Computed values

## GaLuO3 (space group Cm), neutral Ga vacancy (4-fold site), 30-atom cell
r²SCAN+D4 results
total spin moment m<sub>s</sub> of the cell: 3 μB
largest local spin magnetic moment μ<sub>spin</sub>: 0.533 μB

## Al<sub>3</sub>As<sub>2</sub>Sb (space group I-4m2), neutral vacancy on the arsenic sublattice, 30-atom simulation cell
r²SCAN+D4 results
total spin moment m<sub>s</sub> of the cell: 1 μB
largest local spin magnetic moment μ<sub>spin</sub>: 0.042 μB